Calculated properties

Bi2Mg (C2/m, no. 12) by r²SCAN+rVV10 => absorption cross section per unit volume of a small sphere in water from 400 to 700 nm 10 μm²/μm³, absorption cross section per unit volume of a small sphere in water from 700 to 1350 nm 3.3 μm²/μm³
ZnCu4Ca (F-43m, no. 216) by r²SCAN => absorption cross section per unit volume of a small sphere in water from 400 to 700 nm 21 μm²/μm³, absorption cross section per unit volume of a small sphere in water from 700 to 1350 nm 6.1 μm²/μm³
Nb3Se3S (P63/m, no. 176) by r²SCAN => absorption cross section per unit volume of a small sphere in water from 400 to 700 nm 14 μm²/μm³, absorption cross section per unit volume of a small sphere in water from 700 to 1350 nm 4.4 μm²/μm³
TmRu4B4 (I41/acd) by r²SCAN => absorption cross section per unit volume of a small sphere in water from 400 to 700 nm 11 μm²/μm³, absorption cross section per unit volume of a small sphere in water from 700 to 1350 nm 3.4 μm²/μm³
Ga6Mg5 (Cmmm, no. 65) by r²SCAN => absorption cross section per unit volume of a small sphere in water from 400 to 700 nm 11 μm²/μm³, absorption cross section per unit volume of a small sphere in water from 700 to 1350 nm 4.7 μm²/μm³
D022-Al3Mg by r²SCAN => absorption cross section per unit volume of a small sphere in water from 400 to 700 nm 3.6 μm²/μm³, absorption cross section per unit volume of a small sphere in water from 700 to 1350 nm 1.5 μm²/μm³
Ga2Pt2Y (P4/nmm, no. 129) by r²SCAN => absorption cross section per unit volume of a small sphere in water from 400 to 700 nm 24 μm²/μm³, absorption cross section per unit volume of a small sphere in water from 700 to 1350 nm 5.0 μm²/μm³
AgCu3 (P4/mmm, no. 123) by r²SCAN => absorption cross section per unit volume of a small sphere in water from 400 to 700 nm 30 μm²/μm³, absorption cross section per unit volume of a small sphere in water from 700 to 1350 nm 0.94 μm²/μm³
CoMn3 (Immm, no. 71) by r²SCAN => absorption cross section per unit volume of a small sphere in water from 400 to 700 nm 11 μm²/μm³, absorption cross section per unit volume of a small sphere in water from 700 to 1350 nm 4.4 μm²/μm³
Bi2Y6AsTe3 (C2/m, no. 12) by r²SCAN+rVV10 => absorption cross section per unit volume of a small sphere in water from 400 to 700 nm 11 μm²/μm³, absorption cross section per unit volume of a small sphere in water from 700 to 1350 nm 14 μm²/μm³
NaCl-type TmSb by r²SCAN+rVV10 => absorption cross section per unit volume of a small sphere in water from 400 to 700 nm 12 μm²/μm³, absorption cross section per unit volume of a small sphere in water from 700 to 1350 nm 4.2 μm²/μm³
Zn5Rh6Ta (Cmmm, no. 65) by r²SCAN => absorption cross section per unit volume of a small sphere in water from 400 to 700 nm 12 μm²/μm³, absorption cross section per unit volume of a small sphere in water from 700 to 1350 nm 5.8 μm²/μm³
Y3NiB7 (Cmcm) by r²SCAN => absorption cross section per unit volume of a small sphere in water from 400 to 700 nm 14 μm²/μm³, absorption cross section per unit volume of a small sphere in water from 700 to 1350 nm 8.6 μm²/μm³
Nb2PtAl (P4/mmm) by r²SCAN => absorption cross section per unit volume of a small sphere in water from 400 to 700 nm 16 μm²/μm³, absorption cross section per unit volume of a small sphere in water from 700 to 1350 nm 3.9 μm²/μm³
BaSrZn2Ge2 (P-3m1) by r²SCAN => absorption cross section per unit volume of a small sphere in water from 400 to 700 nm 15 μm²/μm³, absorption cross section per unit volume of a small sphere in water from 700 to 1350 nm 3.3 μm²/μm³
ordered Sr0.5Ca0.5Rh2 (F-43m, no. 216) by r²SCAN => absorption cross section per unit volume of a small sphere in water from 400 to 700 nm 20 μm²/μm³, absorption cross section per unit volume of a small sphere in water from 700 to 1350 nm 2.9 μm²/μm³
IrNiYb (Imma, no. 74) by r²SCAN => absorption cross section per unit volume of a small sphere in water from 400 to 700 nm 17 μm²/μm³, absorption cross section per unit volume of a small sphere in water from 700 to 1350 nm 3.7 μm²/μm³
ZnAu3Sr (I4mm, no. 107) by r²SCAN => absorption cross section per unit volume of a small sphere in water from 400 to 700 nm 27 μm²/μm³, absorption cross section per unit volume of a small sphere in water from 700 to 1350 nm 4.7 μm²/μm³
ScZr2Ga6 (P6/mmm) by r²SCAN => absorption cross section per unit volume of a small sphere in water from 400 to 700 nm 12 μm²/μm³, absorption cross section per unit volume of a small sphere in water from 700 to 1350 nm 4.7 μm²/μm³
Ni7Ge4 (P-6m2, no. 187) by r²SCAN => absorption cross section per unit volume of a small sphere in water from 400 to 700 nm 21 μm²/μm³, absorption cross section per unit volume of a small sphere in water from 700 to 1350 nm 5.8 μm²/μm³
ZnPt6Ba2P (R-3m, no. 166) by r²SCAN => absorption cross section per unit volume of a small sphere in water from 400 to 700 nm 14 μm²/μm³, absorption cross section per unit volume of a small sphere in water from 700 to 1350 nm 5.7 μm²/μm³
Ga5Ir2Ca (Immm, no. 71) by r²SCAN => absorption cross section per unit volume of a small sphere in water from 400 to 700 nm 17 μm²/μm³, absorption cross section per unit volume of a small sphere in water from 700 to 1350 nm 5.7 μm²/μm³
HfRu2Zn (P4/mmm) by r²SCAN => absorption cross section per unit volume of a small sphere in water from 400 to 700 nm 13 μm²/μm³, absorption cross section per unit volume of a small sphere in water from 700 to 1350 nm 7.1 μm²/μm³
Cu2Pd3La2 (Cmcm, no. 63) by r²SCAN => absorption cross section per unit volume of a small sphere in water from 400 to 700 nm 16 μm²/μm³, absorption cross section per unit volume of a small sphere in water from 700 to 1350 nm 6.4 μm²/μm³